DFT results

r²SCAN gives Sc$_2$NiIn$_2$Sn$_4$ (Cmmm, no. 65) an average DOS within approximately ±0.2 eV of the Fermi level of 0.504 states/eV per atom.

optPBE-vdW gives the (10$\bar{1}$0) face of Hf$_3$Pt$_2$NiAl$_3$ (P$\bar{6}$2m, no. 189) (12.2 Å thick) (remark: doubtful) an average DOS within approximately ±0.2 eV of the Fermi level of 0.580 states/eV per atom.

HSE06 predicts that the (110) face of MnCu$_3$Al$_4$ (P4/mmm, no. 123) (8.2 Å thick) has an average DOS within approximately ±0.2 eV of the Fermi level of 0.206 states/eV per atom, a spin polarization near E$_F$ of -28.85 % and a maximum atom-resolved spin moment of 4.149 μB.

LDA (VWN) gives Rh$_8$Sn (I4/mmm, no. 139) an average DOS within approximately ±0.2 eV of the Fermi level of 1.601 states/eV per atom.

WC gives the (110) face of Ni$_2$CuAl (Pmmm, no. 47) (6.2 Å thick) an average DOS within approximately ±0.2 eV of the Fermi level of 0.421 states/eV per atom.

r²SCAN predicts that a (110) film of NiSe (about 9 Å thick, with Te for the outermost Se) has an average DOS within approximately ±0.2 eV of the Fermi level of 0.884 states/eV per atom.

PBEsol predicts that the (101) face of La$_3$Zn$_2$ (I4/mmm, no. 139) (7.3 Å thick) (remark: doubtful: this method may have relaxed the cell to another structure than the given one) has an average DOS within approximately ±0.2 eV of the Fermi level of 1.331 states/eV per atom.

r²SCAN gives the (0001) face of Pt$_6$Zn$_8$Al (R$\bar{3}$, no. 148) (10.3 Å thick) an average DOS within approximately ±0.2 eV of the Fermi level of 0.384 states/eV per atom.

r²SCAN gives the (10$\bar{1}$0) face of ReB2-type RuB$_2$ (7.5 Å thick) (remark: doubtful) an average DOS within approximately ±0.2 eV of the Fermi level of 0.274 states/eV per atom.

r²SCAN predicts that the (110) face of TiNbWAl (P4mm, no. 99) (6.9 Å thick) has an average DOS within approximately ±0.2 eV of the Fermi level of 0.849 states/eV per atom.

LDA gives Ta3Mo5 (I4mm) an average DOS within approximately ±0.2 eV of the Fermi level of 0.503 states/eV per atom.

HSE06 gives the (11$\bar{2}$0) face of BaLaNi$_2$As$_2$ (P$\bar{3}$m1, no. 164) (8.2 Å thick) an average DOS within approximately ±0.2 eV of the Fermi level of 0.514 states/eV per atom.

HSE12 predicts that the (10$\bar{1}$0) face of Mg$_3$RhPt$_2$In$_3$ (P$\bar{6}$2m, no. 189) (20.0 Å thick) has an average DOS within approximately ±0.2 eV of the Fermi level of 0.343 states/eV per atom.

LDA predicts that B19 WIr has an average DOS within approximately ±0.2 eV of the Fermi level of 0.619 states/eV per atom and an average band velocity magnitude at E$_F$ of 5.853 10⁵ m/s.

HSE06 predicts that the (001) face of ScCu$_2$Si (Cmcm, no. 63) (6.3 Å thick) has an average DOS within approximately ±0.2 eV of the Fermi level of 0.397 states/eV per atom.

HSE06 predicts that the (010) face of Pd$_3$In$_2$As (Cmc2$_1$, no. 36) (10.2 Å thick) has an average DOS within approximately ±0.2 eV of the Fermi level of 0.450 states/eV per atom.

r²SCAN predicts that the (10$\bar{1}$0) face of ordered Mg$_{0.5}$Zn$_{0.5}$HfPt$_2$ (R$\bar{3}$m, no. 166) (6.5 Å thick) has an average DOS within approximately ±0.2 eV of the Fermi level of 0.450 states/eV per atom.

HSE06 gives the (101) surface of Zr5Ga3 (I4/mcm) (11.9 Å film) an average DOS within approximately ±0.2 eV of the Fermi level of 0.797 states/eV per atom.

PBEsol gives the (110) face of Nb$_2$VAu (P4/mmm, no. 123) (9.1 Å thick) an average DOS within approximately ±0.2 eV of the Fermi level of 0.991 states/eV per atom.

PBEsol gives the (0001) face of Mg$_3$Hf$_3$Zr (P6$_3$/m, no. 176) (9.9 Å thick) an average DOS within approximately ±0.2 eV of the Fermi level of 0.967 states/eV per atom.

BEEF-vdW gives the (010) face of Nb$_2$NiAs (P2$_1$/m, no. 11) (7.2 Å thick) an average DOS within approximately ±0.2 eV of the Fermi level of 0.935 states/eV per atom.

HSE06 predicts that the (10$\bar{1}$0) face of ordered W$_{0.625}$Mo$_{0.375}$ (R32, no. 155) (4.1 Å thick) has an average DOS within approximately ±0.2 eV of the Fermi level of 0.734 states/eV per atom.

PBEsol predicts that a (110) film of PtAu3 (about 8 Å thick ({100} on the underlying cubic axes)) has an average DOS within approximately ±0.2 eV of the Fermi level of 0.448 states/eV per atom.

HSE06 predicts that TiTaNi$_2$Si$_2$ (Amm2, no. 38) has an average DOS within approximately ±0.2 eV of the Fermi level of 0.408 states/eV per atom.

r²SCAN predicts that the (100) face of ZrS (P4/nmm, no. 129) (16.1 Å thick) has an average DOS within approximately ±0.2 eV of the Fermi level of 0.497 states/eV per atom.

r²SCAN gives the (110) face of Sc$_3$AuAl$_2$ (P4/mmm, no. 123) (4.8 Å thick) an average DOS within approximately ±0.2 eV of the Fermi level of 1.069 states/eV per atom.

HSE06 predicts that La$_3$Pt$_2$NiZnSn$_2$ (Amm2, no. 38) (remark: doubtful: the average over energy may be far from the value at the Fermi level itself, and can even change the other way) has an average DOS within approximately ±0.2 eV of the Fermi level of 0.470 states/eV per atom.

v2-sregTM gives ZrNb$_2$C$_3$ (Immm, no. 71) an average DOS within approximately ±0.2 eV of the Fermi level of 0.320 states/eV per atom.

LDA gives a two-dimensional structure of TiV$_2$Se$_6$ (C2/m, no. 12) (layer number N = 1) an average DOS within approximately ±0.2 eV of the Fermi level of 0.423 states/eV per atom, a spin polarization near E$_F$ of 22.55 % and a maximum atom-resolved spin moment of 1.201 μB.

HSE12s predicts that the (0001) face of RhCu$_2$ (P$\bar{3}$m1, no. 164) (12.5 Å thick) has an average DOS within approximately ±0.2 eV of the Fermi level of 0.406 states/eV per atom.

HISS gives the (11-20) surface of Ti2CSb (R-3m) (8.0 Å film) an average DOS within approximately ±0.2 eV of the Fermi level of 0.351 states/eV per atom.

PBEsol+SOC predicts that a (111) thin film of Mn$_3$Sb (ca. 9 Å thick) has an average DOS within approximately ±0.2 eV of the Fermi level of 1.049 states/eV per atom, a maximum atom-resolved spin moment of 2.470 μB and a max. abs. orbital moment on a single atom of 0.026 μB.